Simulation summary

Formula; Symmetry; Functional; Remark; Result
I41/amd HfSiO4(101) on P63/mmc BN(0001); -; r2SCAN+rVV10; -; "work of separation 0.541 J/m²; shortest distance across 2.61 Å; interface dipole 0.756 eV"
β-(AlxGa1−x)2O3 (x = 0.125)–β-(AlxGa1−x)2O3 (x = 0.625) heterointerface on β-Ga2O3(010); -; a dielectric-dependent hybrid with spin–orbit coupling; this method failed a lab check: barrier for holes; hole barrier from the first layer into the second 0.111 eV
rock-salt LiF(100)/orthorhombic Rb2PtS2(011); -; r2SCAN+rVV10 with HSE06 band edges; -; "valence offset (film less substrate) -5.73 eV; conduction offset (film less substrate) 3.71 eV"
intermetallic W2Be; I4/mcm, tetragonal; PBEsol; -; formation energy -0.10 eV/atom
R-3c Al2O3(01-12) on R-3m LiRhO2(0001); -; r2SCAN+rVV10 with HSE06 band edges; -; "valence offset (film less substrate) -1.89 eV; conduction offset (film less substrate) 2.92 eV"
Fm-3m SrF2(110) on F-43m CdTe(110); -; r2SCAN+rVV10; -; "work of separation 0.240 J/m²; shortest distance across 2.22 Å; interface dipole -0.867 eV"
orthorhombic Ni3B(010)/tetragonal ZnCN2(110) stack; -; r2SCAN+rVV10; -; "shortest distance across 1.92 Å; interface dipole -0.650 eV"
tetragonal HfSiS(001)/cubic LiCl(100) stack; -; r2SCAN+rVV10; this method failed a lab check: work of separation; work of separation 0.623 J/m²
Ni(001)/Sr2TiO4(001) (K2NiF4 structure); -; r2SCAN+rVV10; -; spacing 2.36 Å
GaAs1−xSbx (x = 0.9375)–AlAs heterointerface on In0.475Al0.525As(110); -; HSE06 with spin–orbit coupling; -; "electron barrier from the first layer into the second 0.0770 eV; hole barrier from the first layer into the second 1.36 eV; calculated first layer's gap 0.386 eV; calculated second layer's gap 1.82 eV"
P63mc GaN(11-20) on Pmc21 AlGaN2(100) [wurtzite (11-20)], fit 3; -; r2SCAN+rVV10 with HSE06 band edges; -; "valence offset (film less substrate) 0.445 eV; conduction offset (film less substrate) -0.744 eV"
rhombohedral BaSiF6(10-10)/monoclinic ScTaO4(010) stack; -; r2SCAN+rVV10; -; "work of separation 0.681 J/m²; shortest distance across 2.24 Å; interface dipole -0.181 eV"
I4/mmm WSi2(001) on Fm-3m BaTe(100); -; r2SCAN+rVV10; -; "shortest distance across 2.67 Å; interface dipole 1.34 eV"
Fm-3m SrS(100) on Pm-3m SrZrO3(100); -; r2SCAN+rVV10; -; "work of separation 1.67 J/m²; shortest distance across 2.62 Å; interface dipole 0.857 eV"
Au3Tl/ZrO2; -; r2SCAN; a learned potential made the glass; "work function of the parted electrode 4.00 eV; unrelaxed work of separation 0.478 J/m²"
mercury indium gallium oxide Hg4InGa7O16; Pmc2_1, orthorhombic; r2SCAN+rVV10; -; bulk modulus 109 GPa